DFT results

[PBE+D3(BJ)] TlGaSeTe (#186), free-standing 2D crystal, 1 layer: density of states within about 0.2 eV of the Fermi level = 0.083 states/eV per atom